{"compound": "a-InGaZnO (In:Ga:Zn = 3:2:1)", "system": "O atom (bonded to 3 In and 1 Ga; 2.93 Å from the defect) at an O vacancy (charge 0; the missing O was bonded to 1 In and 2 Ga; nearest metals In at 1.7 Å, Ga at 1.8 Å, Ga at 2.6 Å, Ga at 3.1 Å and In at 3.8 Å)", "method": "r2SCAN", "remark": "such values missed their lab check; a learned potential made the glass; the sign means little, as η is near 1", "¹⁷O quadrupolar coupling constant C_Q [MHz]": 1.95, "EFG asymmetry parameter η": 1}
{"compound": "amorphous indium gallium oxide with an atomic In:Ga ratio of 3:1", "system": "O atom (bonded to 4 In; to 3 In and 1 Ga without the defect; 3.07 Å from the defect) at an O vacancy with one H 2.3 Å away (charge -1; as H on metal; the missing O was bonded to 4 In; the metals nearest to the vacant site are Ga at 1.6 Å, In at 2.2 Å, In at 2.3 Å, In at 2.6 Å and In at 3.7 Å)", "method": "HSE06 on r2SCAN geometries", "remark": "such values missed their lab check; a learned potential made the glass; it may ionize in a larger cell; metals trap two of the electrons, and in HSE06 such forms are almost never as stable as charge +1; the sign means little, as η is near 1", "¹⁷O quadrupolar coupling constant C_Q [MHz]": -3.11}
{"compound": "amorphous indium gallium oxide with an atomic In:Ga ratio of 1:2", "system": "O atom (bonded to 2 In and 1 Ga at 1.91 to 2.23 Å), defect-free, quenched sample 7", "method": "HSE06 on r2SCAN geometries", "remark": "such values missed their lab check; a learned potential made the glass", "¹⁷O quadrupolar coupling constant C_Q [MHz]": -2.74}
{"compound": "amorphous indium zinc oxide with an atomic In:Zn ratio of 1:5", "system": "O atom (bonded to 4 Zn; 2.94 Å from the defect) at an O vacancy holding one H (charge +1; as H on metal; the missing O was bonded to 4 Zn; nearest metals Zn at 1.9 Å, Zn at 2.0 Å, Zn at 2.2 Å, Zn at 2.3 Å and Zn at 2.7 Å)", "method": "r2SCAN", "remark": "such values missed their lab check; a learned potential made the glass", "¹⁷O quadrupolar coupling constant C_Q [MHz]": 2.69, "EFG asymmetry parameter η": 0.72}
{"compound": "a-InGaZnO (In:Ga:Zn = 2:1:3)", "system": "O atom (bonded to 2 In and 1 Ga; 3.70 Å from the defect) at interstitial H (charge -1; as H on metal; nearest metals In at 1.8 Å, Zn at 2.4 Å, Zn at 2.5 Å, In at 2.8 Å and Zn at 3.0 Å)", "method": "LAK on r2SCAN geometries", "remark": "such values missed their lab check; a learned potential made the glass; usually not the lowest form at this charge; the sign means little, as η is near 1", "¹⁷O quadrupolar coupling constant C_Q [MHz]": 4.87}
{"compound": "amorphous In-Zn oxide (In:Zn = 2:1)", "system": "O atom (bonded to 2 In and 2 Zn; 3.66 Å from the defect) at interstitial H (charge -1; as H on metal; nearest metals Zn at 1.7 Å, In at 2.1 Å, In at 2.2 Å, In at 3.0 Å and In at 3.0 Å)", "method": "LAK on r2SCAN geometries", "remark": "such values missed their lab check; a learned potential made the glass; usually not the lowest form at this charge", "¹⁷O quadrupolar coupling constant C_Q [MHz]": -2.37}
{"compound": "amorphous gallium zinc oxide with an atomic Ga:Zn ratio of 5:1", "system": "O atom (bonded to 3 Ga at 1.86 to 1.93 Å) (the higher in coupling of 2 such), defect-free, quenched sample 7", "method": "HSE06 on r2SCAN geometries", "remark": "such values missed their lab check; a learned potential made the glass", "¹⁷O quadrupolar coupling constant C_Q [MHz]": 5.09}
{"compound": "melt-quenched amorphous InGaZnO4 (quench rate 3 K/ps)", "system": "O atom (of a hydroxyl; neighbours Ga at 1.83 Å (which has 4 O), Zn at 1.97 Å (5 O); H at 1.002 Å; 1.0 Å from the defect) at interstitial H (charge -1; as a hydroxyl; nearest metals Ga at 2.4 Å, Zn at 2.4 Å, In at 2.5 Å, In at 2.8 Å and Ga at 3.3 Å)", "method": "HSE06 on r2SCAN geometries", "remark": "such values missed their lab check; a learned potential made the glass; it may ionize in a larger cell; metals trap two of the electrons, and in HSE06 such forms are almost never as stable as charge +1; includes a lasting rearrangement of the glass", "¹⁷O quadrupolar coupling constant C_Q [MHz]": 6.09, "EFG asymmetry parameter η": 0.56}
{"compound": "amorphous Ga2O3", "system": "O atom (bonded to 3 Ga; 2.90 Å from the defect) at an O vacancy with one H 2.9 Å away (charge -1; as H on metal; the missing O was bonded to 3 Ga; the metals nearest to the vacant site are Ga at 1.3 Å, Ga at 1.6 Å, Ga at 2.6 Å, Ga at 3.5 Å and Ga at 3.5 Å)", "method": "LAK on r2SCAN geometries", "remark": "such values missed their lab check; a learned potential made the glass; metals trap two of the electrons", "¹⁷O quadrupolar coupling constant C_Q [MHz]": 4.65}
{"compound": "a-InGaZnO (In:Ga:Zn = 2:3:1)", "system": "O atom (bonded to 2 In and 2 Ga; to 1 In and 2 Ga without the defect; 3.99 Å from the defect) at an O vacancy (charge +2; the missing O was bonded to 2 In, 1 Ga and 1 Zn; nearest metals In at 2.0 Å, Zn at 2.0 Å, In at 2.4 Å, Ga at 2.6 Å and Ga at 3.6 Å)", "method": "HSE06 on r2SCAN geometries", "remark": "such values missed their lab check; a learned potential made the glass", "¹⁷O quadrupolar coupling constant C_Q [MHz]": 3.31}
{"compound": "amorphous Ga-Zn oxide (Ga:Zn = 1:2)", "system": "O atom (bonded to 1 Ga and 3 Zn at 1.87 to 2.13 Å) (the higher in coupling of 2 such), defect-free, quenched sample 7", "method": "HSE06 on r2SCAN geometries", "remark": "such values missed their lab check; a learned potential made the glass", "¹⁷O quadrupolar coupling constant C_Q [MHz]": 3.72}
{"compound": "amorphous indium gallium oxide with an atomic In:Ga ratio of 1:5", "system": "O atom (bonded to 1 In and 2 Ga; 2.56 Å from the defect) at an O vacancy (charge 0; the missing O was bonded to 1 In and 2 Ga; nearest metals Ga at 1.3 Å, Ga at 1.4 Å, In at 2.6 Å, Ga at 3.3 Å and In at 3.7 Å)", "method": "LAK on r2SCAN geometries", "remark": "such values missed their lab check; a learned potential made the glass", "¹⁷O quadrupolar coupling constant C_Q [MHz]": 5.42}